DFT results

a-InGaZnO4 model prepared by cooling at 270 K/ps, Zn atom (neighbours O at 1.90, 2.03 and 2.09 Å; H at 1.60 Å; nearest metal Zn at 2.60 Å; 1.6 Å from the defect) at an O vacancy holding one H (charge -1; as H on metal; the missing O was bonded to 1 In, 1 Ga and 2 Zn; nearest metals Zn at 1.8 Å, In at 2.0 Å, Ga at 2.2 Å, Zn at 2.3 Å and In at 3.4 Å) | r2SCAN ΔSCF (remark: not checked against measurements; a learned potential made the glass; it may ionize in a larger cell; metals trap two of the electrons, and in HSE06 such forms are almost never as stable as charge +1; includes a lasting rearrangement of the glass; without the cell's charged background, about 0.2 eV higher per unit of positive charge) | E_B(Zn 2p) − ⟨E_B(Zn 2p, defect-free film)⟩ 0.01 eV